According to r²SCAN on HSE06 geometries, the yttrium-magnesium pair (Y_Al–Mg_Al) in wurtzite aluminum nitride [P6₃mc] (charge 0, spin 1/2, about Cs symmetry, nucleus: Al with 4 N at 1.85 to 1.88 Å, 1.87 Å from the atom with the most spin, mean of 2 alike) (remark: the isotropic part lacks core polarization) has a ²⁷Al isotropic hyperfine coupling constant of -24.0 MHz and a ²⁷Al dipolar hyperfine coupling b (A∥ = a_iso + 2b) of 0.49 MHz. At the PBEsol on HSE06 geometries level, the vacancy-hafnium pair (V_Al–Hf_Al) in theta-aluminum oxide (charge 0, spin 1, on the Al site with 4 O at a mean 1.77 Å and the Al site with 4 O at a mean 1.77 Å, about Cs symmetry, nucleus: Al with 4 O at 1.75 to 1.79 Å, 3.19 Å from the atom with the most spin, mean of 2 alike) (remark: the ground state is unsure; the isotropic part lacks core polarization) shows a ²⁷Al isotropic hyperfine coupling constant of -2.27 MHz and a ²⁷Al dipolar hyperfine coupling b (A∥ = a_iso + 2b) of 0.27 MHz.